First-principles data

Q: What does DFT-r2SCAN give for the Pt-Fe-Ga compound Pt2FeGa (P21, no. 4)?
A: The formation energy is -0.44 eV per atom.

Q: What does DFT-r2SCAN give for Al2Ti3O2N4 (R-3m, no. 166)?
A: The formation energy is -2.15 eV per atom.

Task: estimate the r²SCAN+rVV10 result for K2VSbSe2S3 (P21/m, no. 11).
Answer: formation energy -0.98 eV per atom

Task: estimate the DFT-r2SCAN result for Chevrel-phase KMo6S8.
Answer: formation energy -0.90 eV per atom